Calculated properties

Formula	Space group	Method	Vibrational contribution to the free energy at 50 K [meV/atom]	Vibrational contribution to the free energy at 100 K [meV/atom]	Vibrational contribution to the free energy at 200 K [meV/atom]	Vibrational contribution to the free energy at 298 K [meV/atom]	Vibrational contribution to the free energy at 600 K [meV/atom]	Vibrational contribution to the free energy at 1000 K [meV/atom]
lambda-WFe₂	-	r2SCAN	38	36	21	-4	-123	-339
K₃Gd(BH₄)₆	P2₁/c, monoclinic	r2SCAN	191	189	182	169	111	-4
CoTaTe₂	P3m1, trigonal	r²SCAN+rVV10	29	25	4	-27	-166	-410
Sr5Bi2Te2S6	P-3m1	r²SCAN+rVV10	25	20	-3	-37	-185	-441
NdTaO₄	C2/c, monoclinic	r2SCAN	65	64	53	36	-55	-230
Tl₃Ca₂USe₆	C2/m, monoclinic	r²SCAN+rVV10	19	11	-19	-61	-232	-520
Ho2O2(CN2)	P-3m1	r2SCAN	84	83	73	57	-29	-195
NaInO₂	R3̄m, rhombohedral	r2SCAN	55	53	43	25	-69	-252
C₄H₁₁GaN₂S₂	P2₁/c, monoclinic	r²SCAN+rVV10	226	225	219	210	164	68
ordered ZnTe₀.₁₂₅Se₀.₈₇₅	F4̄3m, cubic	r2SCAN	27	22	0.0	-33	-177	-428
huntite-type GdCr₃(BO₃)₄	-	r²SCAN+U	102	102	96	85	21	-113
α-Mg₄B₂S₆O₂₅	-	r2SCAN	104	103	97	85	19	-118
BiSnBS4	P21	r²SCAN+rVV10	46	41	21	-8	-137	-365
Ba2SnS4	P21/c	r²SCAN+rVV10	29	24	1	-32	-178	-430
TlAgTe	Pnma, orthorhombic	r²SCAN+rVV10	9	-4	-46	-100	-310	-650
Zr₅NiSb₃	P6₃/mcm, hexagonal	r2SCAN	27	24	4	-28	-167	-411